DFT results

Q: What does PET-OMat-S (machine-learned potential) give for antimony-site selenium (next to 1 In and 5 Sn) in Sn2InSb3 in #139 (1 out of 15)?
A: The energy of substitution is -0.80 eV.

Q: What does optB88-vdW give for selenium-site chlorine (site 2 of 2) in CrNaSe2 in #160 (1 out of 14) (remark: doubtful: it includes the strain energy of another functional's geometry)?
A: The energy of substitution is -0.54 eV.

Task: estimate the PET-OMat-S (machine-learned potential) result for scandium-site vanadium (next to 2 C and 1 N) in Sc4CNSe2 in #10 (1 out of 16).
Answer: energy of substitution 1.91 eV

Task: estimate the PBEsol+D3 result for nitrogen-site oxygen in AlIn5NP5 in #1 (1 out of 4) (remark: doubtful: it includes the strain energy of another functional's geometry).
Answer: energy of substitution -2.07 eV